Simulation summary

According to PET-OMat-S (machine-learned potential), As₂CoCuPd₂ (space group P4̄m2) (remark: doubtful: the cell is unstable against strain in DFT) has a C11 of 160.6 GPa, a C12 of 113.9 GPa, a C13 of 119.3 GPa, a C33 of 229.4 GPa and a C44 of -24.21 GPa.
According to SevenNet-l3i5 (machine-learned potential), NiPdSn (space group P4/nmm) (remark: doubtful: the cell is unstable against strain in DFT) has a C11 of 164.3 GPa, a C12 of 122.2 GPa, a C13 of 120.1 GPa, a C33 of 213.4 GPa and a C44 of -27.19 GPa.